DFT results

Q: What does r2SCAN give for the Ti-C pair (Ti on Al's site and interstitial C) in CuAl2 (space group I4/mcm) (θ phase structure, 96-site supercell, 2.07 Å apart, sharing 3 host neighbours, C beside 4 Al)?
A: The nearest C–Al separation is 1.95 Å.

Task: estimate the LDA on r2SCAN+rVV10 geometries result for an isolated slab with 6 metal-atom layers built from bulk P21/c HfO₂ in the (010) orientation (with 2 adsorbed H₂O per face in a 26 Å² surface unit cell) (remark: the same calculation in r2SCAN+rVV10 missed its lab check).
Answer: surface energy σ (mean of both faces, relative to the crystal and free H2O at 0 K) -0.56 J/m^2 and average adsorption energy E_ads per H₂O molecule, referenced to the clean slab (negative if favourable) -1.884 eV

Q: What does r2SCAN + T-matrix and Boltzmann transport give for the Y(In) defect in indium phosphide (with 1 × 10²⁰ cm⁻³ of charge-neutral defects) (remark: this method missed its lab check)?
A: The lattice contribution to the thermal conductivity at 200 K is 38.7 W/mK, the lattice contribution to the thermal conductivity at 400 K is 21.5 W/mK and the lattice contribution to the thermal conductivity at 600 K is 14.7 W/mK.

Q: What does LDA on r2SCAN+rVV10 geometries give for a slab model of the tetragonal ZrO₂ (100) surface (P42/nmc, free-standing, 8 cation layers) (Miller indices referred to a 3.6 × 3.6 × 5.2 Å cell, 2 H₂O adsorbed per 37 Å² surface cell on each side) (remark: not checked against measurements; sensitive to the arrangement of H)?
A: The magnitude of the vacuum-level offset between the two faces is 0.00 eV.

Task: estimate the ωB97M-V//ωB97X-D3(BJ) result for the gas-phase dissociation (SiMeCl2)2⁻ → CH3SiClSiCl2CH3 + Cl⁻ (parent molecule: 1,1,2,2-tetrachloro-1,2-dimethyldisilane) (remark: not checked against measurements).
Answer: ΔE_diss(0 K) 1.74 eV

Q: What does LAK + Boltzmann transport with a constant mean free path give for Nb₇B₆C₃ (space group Cmmm) (r2SCAN-relaxed structure, a < c < b) (remark: not checked against measurements)?
A: The transverse Lorentz-force magnetoresistance Δρ/ρ (mean over three axes, B × MFP = 100 T nm) is 6.0 %, the transverse Lorentz-force magnetoresistance Δρ/ρ (mean over three axes, B × MFP = 1000 T nm) is 120 %, the longitudinal Lorentz-force magnetoresistance Δρ/ρ0 (three-axis mean, B × mean free path = 100 T nm) is 2.9 % and the longitudinal Lorentz-force magnetoresistance Δρ/ρ0 (three-axis mean, B × mean free path = 1000 T nm) is 32 %.

Task: estimate the HSE06 result for the K(Si) defect in silicon (remark: a further charge may be stable).
Answer: lowest value of q among the stable charge states -1 e

Q: What does PBEsol (partly with r2SCAN force constants) + T-matrix and Boltzmann transport give for Hf on B's site in BN (space group F-43m) (charge +1, no free-carrier scattering, 1e20 defects/cm³) (remark: the same calculation in r2SCAN missed its lab check on dopants that give free carriers; from a small supercell, whose images affect the defect strongly)?
A: The average inverse relaxation time for phonon-defect scattering at 3 THz (mass term only) is 9.2 ns⁻¹, the average inverse relaxation time for phonon-defect scattering at 4 THz (mass term only) is 79 ns⁻¹, the average inverse relaxation time for phonon-defect scattering at 6 THz (mass term only) is 550 ns⁻¹, the average inverse relaxation time for phonon-defect scattering at 8 THz (mass term only) is 110 ns⁻¹, the average inverse relaxation time for phonon-defect scattering at 12 THz (mass term only) is 54 ns⁻¹ and the average inverse relaxation time for phonon-defect scattering at 16 THz (mass term only) is 58 ns⁻¹.

Q: What does PBEsol give for the band of the Ge-H stretch of GeH bonded to three Ge (one mode per cell) at the reacting site before the step Ge-H* + SiMe3(NMe2) → Ge-SiMe3* + HNMe2 on H-terminated Ge(100)-(2×1) (one H per dimer atom) (1.3 nm² supercell)?
A: The ω_harm is 1997 cm-1.

Task: estimate the r2SCAN result for tungsten disilicide (space group I4/mmm) (C11b structure, [100] tension at a constant hydrostatic pressure of 8 GPa, other stress components relaxed, stress and strain relative to the hydrostatic state) (remark: past the first instability in r2SCAN).
Answer: minimum Si–Si distance at maximum stress among atoms that are neighbors in the unstrained crystal 2.49 Å, longest Si–Si bond length at peak stress (bonds as defined in the unstrained crystal) 2.72 Å, d_min(W–Si) at peak stress (neighbor pairs of the unstrained lattice) 2.56 Å and largest separation of initially neighbouring tungsten and silicon atoms at the highest stress reached 2.68 Å

Q: What does r2SCAN+rVV10 give for GeH4 adsorbed on AlN(0001), with NH2 on three in four of the top Al atoms and NH3 on the rest (coverage 1.00 per nm², intact) (remark: not checked against measurements; the slab has an unscreened polarization field)?
A: The ΔE_ads (negative means binding) is -0.22 eV.

Task: estimate the PBE0-D3(BJ)//ωB97X-D3(BJ) result for the gas-phase ion-pair formation e⁻ + HfCl3(O2CH) → HfCl2(O2CH)⁺ + Cl⁻ + e⁻ (remark: not checked against measurements).
Answer: thermochemical threshold at 0 K 8.26 eV

Task: estimate the ωB97X-D3(BJ) result for gaseous Se(vinyl)2 (name: divinylselenium).
Answer: net Hirshfeld charge on the Se atom 0.08 e, least positive Hirshfeld charge on one vinyl ligand -0.05 e and most positive Hirshfeld charge on one vinyl ligand -0.03 e

Task: estimate the PBEsol ΔSCF on r2SCAN+rVV10 geometries result for an F atom (in F5W; bonded to W; one of 4 alike) of the adsorbed product of the step O-H* + WF6 → O-WF5* + HF on hydroxylated wurtzite ZnO(0001) surface with 5.6 OH per nm² in bridge sites (coverage 0.92 × 10¹⁴ cm⁻²) (remark: its lab check passed, but had no case like this; the slab has an unscreened polarization field; the slab's own field lowers the top's lines by roughly 0.2 eV against the substrate's; the product may have lower forms; less sure, as electrons probably drifted into a level that the hole pulls down).
Answer: F 1s core-electron binding energy (CEBE) from the adsorbate-free substrate's vacuum level on a scale anchored to one measured line 687.31 eV

Q: What does ωB97M-V//PBE0-D3(BJ) give for the gas-phase reaction In(triaz)3 → In(triaz)2 + triaz (triaz: 1,3-diisopropyltriazenido) (remark: not checked against measurements)?
A: The bond strength as the dissociation enthalpy at T = 298 K is 344.9 kJ mol⁻¹, the reaction Gibbs energy, ΔrG, at T = 298 K and p = 1 bar is 268 kJ mol⁻¹, the reaction Gibbs energy, ΔrG, at T = 500 K and p = 1 bar is 213 kJ mol⁻¹ and the reaction Gibbs energy, ΔrG, at T = 700 K and p = 1 bar is 159 kJ mol⁻¹.

Task: estimate the ωB97M-V without VV10//ωB97X-D3(BJ) result for gaseous GeOCl (name: chlorooxogermanium) (remark: not checked against measurements).
Answer: static electronic polarizability (αxx + αyy + αzz)/3 7.72 Å3